| Crystal | Case | Functional | Remark | Result |
|---|---|---|---|---|
| β-Si3N4(0001) with 6.0 NH2 and 6.0 NH per nm² | N atom (in ClH7HfN3Si; bonded to 2 H and Hf; accepting an H bond from N) of the adsorbed product of the step Hf-N-H* + SiH2Cl2 → Hf-N-SiH2Cl* + HCl (earlier: HfCl4 binds at N-H and loses Cl as HCl, then NH3 replaces the grafted group's Cl with NH2, releasing HCl (three times)), coverage 0.67 per nm² | PBEsol ΔSCF on r2SCAN+rVV10 geometries | not checked against measurements; the product may have lower forms | core-level N 1s binding-energy shift (relative to N bonded to 3 H in gaseous NH3) -4.21 eV |
| clean Si(100)-p(2×2) with buckled dimers | N atom (bonded to N, and to Si of the surface) of intact adsorbed N2O, 0.85 nm⁻² coverage | r2SCAN ΔSCF on r2SCAN+rVV10 geometries | not checked against measurements; at best metastable, as a reacted form is lower; less sure, as electrons probably drifted into a level that the hole pulls down | core-level N 1s binding-energy shift (relative to N bonded to N in gaseous N2O) -6.08 eV; final-state (screening) part of the N 1s shift (relative to N bonded to N in gaseous N2O) -4.25 eV |